DFT results

At the RPBE level, W impurity at the Σ9 (114)[1-10] symmetric tilt grain boundary in face-centered cubic Rh (one impurity atom per 1.23 nm²) (remark: only its sign in r2SCAN was checked against measurements; the fracture surfaces are metastable) shows a Rice-Wang embrittlement energy per solute atom, signed negative for embrittlers and positive for cohesion enhancers, solute at its lowest-energy site on either fracture surface of -0.34 eV. At the HSE06 level, Sn on Ga's site with added F near the interface of amorphous Al2O3 on amorphous InGaZnO4 (2.5 Å into the amorphous InGaZnO4 from interface 1) (remark: one site in one model) shows a net spin moment, q = 0 of 0.00 μ_B. According to rev-vdW-DF2//r2SCAN+rVV10, the reaction [C4H10N]* + MoO2Cl2 → Cl* + [C4H10N]MoO2Cl* at a full inhibitor layer of butylamine (bound by BuNH2 → C4H10N* + ½ H2; 5.9 per nm²) on Mo(110) (clean surface) (simulation cell cross-section 1.54 nm²) (remark: not checked against measurements; the top may be a constrained point on the way into the layer) has an ETS − E(separated reactants) of 2.06 eV. At the rev-vdW-DF2//r2SCAN+rVV10 level, the reaction SiH4(g) → SiH3* + H* (dissociative adsorption) at the two atoms of one dimer (bare Si and bare Si) on clean Si(001)-(2×1) with one Ga atom in the nearest equivalent top-layer site not bonded to the reaction site (periodic surface cell, 2.36 nm²) (remark: not checked against measurements) shows an E_ads before reaction (negative = bound) of -0.39 eV and an overall reaction energy, from the separated reactants to the product of -2.05 eV. At the HSE06 on r2SCAN geometries level, an O atom (bonded to 1 In, 2 Ga and 1 Zn; to 2 In and 2 Zn without the defect; 2.40 Å from the defect) at interstitial H (charge -1; as H on metal; nearest metals Zn at 1.8 Å, In at 1.9 Å, Zn at 2.5 Å, In at 2.7 Å and Ga at 3.3 Å) in amorphous In-Ga-Zn oxide (In:Ga:Zn = 3:1:2) (remark: such values missed their lab check; a learned potential made the glass; usually not the lowest form at this charge; includes a lasting rearrangement of the glass; the sign means little, as η is near 1) shows a ¹⁷O NMR quadrupolar coupling parameter C_Q of -1.69 MHz. According to r²SCAN, an extra Ru atom in hydrogenated amorphous silicon carbide (SiC:H) with 42% H (charge +2, Fermi level at mid-gap, mean over cells' lowest sites) (remark: not checked against measurements; the glass is a bond-switching model) has a formation energy in the Ru-rich limit (bulk Ru reference) of 4.13 eV and a solution energy relative to a free Ru atom of -2.14 eV. At the r²SCAN level, an O atom (bonded to 1 In, 2 Ga and 1 Zn; 2.75 Å from the defect) at interstitial H (charge -1; as H on metal; nearest metals Ga at 1.7 Å, Zn at 1.7 Å, Ga at 3.0 Å, In at 3.3 Å and Ga at 3.4 Å) in amorphous InGaZnO4 (remark: not checked against measurements; a learned potential made the glass; the structure isn't a minimum in HSE06; usually not the lowest form at this charge; without the cell's charged background, about 0.2 eV higher per unit of positive charge; with the core hole its sign may differ) shows an initial-state oxygen 1s core-electron binding energy minus its mean value in the film without defects of -0.02 eV and an initial-state chemical shift of the O 1s XPS binding energy from the same atom's defect-free value of -0.21 eV. According to r2SCAN ΔSCF on r2SCAN+rVV10 geometries, an O atom (bonded to H and C; accepting an H bond from O, donating an H bond to O) of intact adsorbed hexafluoroacetylacetone (enol) on O/TiN(111) (1 ML in bulk-continuation N sites, 1/3 of the O present as OH) (adsorbate coverage of 1.08 per nm²) (remark: not checked against measurements; an idealized termination; a bond of the surface opens) has a core-level O 1s binding-energy shift (relative to O bonded to H and C in gaseous Hhfac, after adding the adsorbate-free surface's work function) of -3.35 eV, an initial-state part of the O 1s shift (relative to O bonded to H and C in gaseous Hhfac, after adding the adsorbate-free surface's work function) of -1.78 eV and a final-state (screening) part of the O 1s shift (relative to O bonded to H and C in gaseous Hhfac, after adding the adsorbate-free surface's work function) of -1.57 eV. At the r2SCAN-D4//ωB97X-D3(BJ) level, the unimolecular decomposition of HfCl4(OH2)(g) to HfCl3(OH2)(g) and Cl(g) (remark: not checked against measurements) shows a 0 K bond dissociation energy of 5.15 eV. At the r²SCAN level, a Zn atom (bonded to 4 O; 3.30 Å from the defect) at interstitial H (charge -1; as H on metal; nearest metals Ga at 1.6 Å, Ga at 2.2 Å, Ga at 3.0 Å, Zn at 3.1 Å and Zn at 3.3 Å) in amorphous Ga-Zn-O with Ga:Zn = 1:1 (remark: not checked against measurements; a learned potential made the glass; usually not the lowest form at this charge; without the cell's charged background, about 0.2 eV higher per unit of positive charge; with the core hole its sign may differ) shows an initial-state zinc 1s core-electron binding energy minus its mean value in the film without defects of -0.14 eV and an initial-state chemical shift of the Zn 1s XPS binding energy from the same atom's defect-free value of -0.12 eV. According to PBEsol on r2SCAN+rVV10 geometries, a rutile cell of 8 TiO2 formula units with substitution of 1 Zn for Ti and 2 F for O (lowest-energy configuration found, zero stress, space group C2/m, axes of the ideal rutile cell with a ≤ b) (remark: not checked against measurements) has a mean Born dynamical charge of oxygen in the a direction of -2.77 e, an average Born effective charge of O along the b axis of -2.77 e, a mean Z*cc(O) of -3.47 e, a mean Born dynamical charge of fluorine in the a direction of -1.76 e, an average Born effective charge of F along the b axis of -1.76 e and a mean Z*cc(F) of -1.68 e. According to PBE0-D3(BJ), the gas-phase reaction Cu(acac)(C2Me2) → Cu(acac) + butyne (C2Me2: 2-butyne, acac: acetylacetonato, butyne: 2-butyne) has a r(Cu-C), leaving ligand, reactant geometry of 1.927 Å, a total Wiberg-Mayer bond index to the leaving ligand of 0.74, a q_Bader(LG), reactant (LG = leaving group) of -0.04 e and an unrelaxed electronic dissociation energy of 223 kJ mol⁻¹. According to harmonic transition-state theory on optB88-vdW//rev-vdW-DF2, B–N bond scission of BN* to B* + N* over the Co/Si termination of CoSi(100) (remark: the same calculation in rev-vdW-DF2 missed its lab check on barriers; the saddle has no imaginary mode on a rigid slab) has a lg(k_fwd/s⁻¹) at 200 °C of -6.0, a lg(k_fwd/s⁻¹) at 300 °C of -2.8, a lg(k_fwd/s⁻¹) at 400 °C of -0.5 and a log10 kb (s⁻¹ per site, unit coverages) at 300 °C of 9.2. At the r2SCAN + spin-orbit coupling level, B2Ru3Y in P6/mmm (crystal structure from r2SCAN) shows a ballistic conductance per unit area across the (0001) plane of 0.751 ×10¹⁵ S/m², a ballistic conductance per unit area across the (10-10) plane of 0.572 ×10¹⁵ S/m², a ballistic conductance per unit area across the (11-20) plane of 0.572 ×10¹⁵ S/m² and a ballistic conductance per unit area across the (10-11) plane of 0.716 ×10¹⁵ S/m². At the r2SCAN+rVV10 level, a shorted capacitor of tetragonal (P4mm) KNbO3 (001) between Ni-ended NiAl(001) electrodes (17 cation planes thick, ending in NbO2, CsCl-type NiAl strained to fit the film, abrupt single-domain model) (remark: not checked against measurements) shows an algebraically smaller principal strain of the electrode made commensurate with the film (compression negative) of -1.7 % and a higher principal misfit strain in the electrode fitted to the film (+ tensile, − compressive) of -1.7 %. According to transition-state theory on r2SCAN+rVV10, the reaction O-Hf(C5H5)(NMe2)2* + NH3 → O-Hf(C5H5)(NH2)(NMe2)* + HNMe2 (co-reactant's ligand exchange; following O-H* + HfCp(NMe2)3 → O-Hf(C5H5)(NMe2)2* + HNMe2; the grafted Hf is bonded to one O of the surface) on alpha-cristobalite SiO2 (101) surface, single silanol coverage 4.9 /nm² (periodic surface cell, 1.63 nm²) (remark: this method missed its lab check on barriers; a higher saddle may lie on the way; a lower path may exist) has a log10 of the reaction rate per free site in s⁻¹ from the gas at 1 Torr and 100 °C of -3.2, a log10 of the reaction rate per free site in s⁻¹ from the gas at 1 Torr and 200 °C of -2.1, a log10 of the reaction rate per free site in s⁻¹ from the gas at 1 Torr and 300 °C of -1.4, a log10 of the reaction rate per free site in s⁻¹ from the gas at 1 Torr and 400 °C of -0.8, a log10 of the rate constant in s⁻¹ from the adsorbed state at 100 °C of -1.7 and a log10 of the rate constant in s⁻¹ from the adsorbed state at 200 °C of 1.3.